Calculated properties

formula, symmetry, system, theory, remark, magnetic moment [μ_B/atom]
(100)-oriented monoclinic Ni2Cu surface, "C2/c, monoclinic", 9.5-Å-thick slab, PBEsol, -, 0.34
cubic Mn4Co8Zn3In, "Pm-3m, cubic", -, LDA, -, 0.86
hexagonal MnSn, "P6/mmm, hexagonal", -, r2SCAN, -, 1.25
Mn5Fe2Ni3, Cmmm, "(110) surface, 6.9 Å film", PBEsol, doubtful, 1.75
PaCl4, I41/amd, -, PBEsol, -, 0.20
tetragonal BaCoGe, "P4/nmm, tetragonal", -, HSEsol, -, 0.09
NaOsF6, C2, -, BLYP, -, 0.38
(110)-oriented tetragonal Mn2AlSi surface, "P4/mmm, tetragonal", 4.1-Å-thick slab, r2SCAN+rVV10, -, 1.60
VMo, -, "(001) film, about 12 Å thick ({100} on the underlying cubic axes), with Cr for the outermost Mo", PBEsol+SOC, doubtful, 0.38
tetragonal Fe3Co2Ni3, "P4mm, tetragonal", -, HSE06, -, 1.82
Cs2SrMnBr6, P-3m1, "(10-10) surface, 20.0 Å film", r2SCAN+rVV10, -, 0.50
CrTi2Te4, -, "thin film exposing the (110) face, ~7 Å thick, indexed on the ordered crystal's axes, outermost Te replaced by Se", r2SCAN, -, 0.86
YFeF6, Fm-3m, -, LDA, -, 0.62
TiV2NbO8, Pm, -, r2SCAN, -, 0.25
PuCl3, P63/m, "(0001) surface, 8.3 Å film", PBEsol+U+SOC, -, 1.17
FeGeO3 clinopyroxene, C2/c, -, PBEsol, -, 0.80
tetragonal Fe6CoPt, "P4/mmm, tetragonal", -, PBEsol, -, 2.25
tetragonal SmRuGe, "P4/nmm, tetragonal", -, HSE06, -, 2.00
monoclinic VSCl, "C2/m, monoclinic", "ultrathin sheet, 2 monolayers", HSE12s, -, 0.67
monoclinic CoNi5, "P2/m, monoclinic", -, r2SCAN, -, 0.90
CrRh2, -, "thin film exposing the (010) face, ~14 Å slab cut parallel to {10-10} of the hexagonal parent structure, with Ni occupying the outermost Rh sites", BLYP, doubtful, 0.19
(101)-oriented tetragonal MnFe2F8 surface, "I-42m, tetragonal", 8.7-Å-thick slab, HISS, not the ground state, 1.36
Mn3Ga2Al2, -, "thin film exposing the (100) face, ~8 Å thick, indexed on the ordered crystal's axes, outermost Al replaced by In", r2SCAN, -, 1.37
Rb3CrH6, Fm-3m, -, HISS, -, 0.30
FeBi2F8, C2/m, "(010) surface, 7.3 Å film", r2SCAN+rVV10, -, 0.36
(11-20)-oriented rhombohedral RhCoPt2 surface, "R-3m, rhombohedral", 6.7-Å-thick slab, HSE06, -, 1.12
(001)-oriented cubic CrAsTe surface, "P213, cubic", 12.5-Å-thick slab, HISS, -, 1.00
tetragonal FeZn2, "I41/amd, tetragonal", -, HSE06, -, 0.91
tetragonal DyAgTe2, "P-421m, tetragonal", -, PBEsol+SOC, -, 1.19
InCrO3, Pnma, -, PBEsol, not the ground state, 0.60
hexagonal La3MnGaS7, "P63, hexagonal", -, HSE06, not the ground state, 0.42
AcCuF6, R-3m, -, r2SCAN, -, 0.25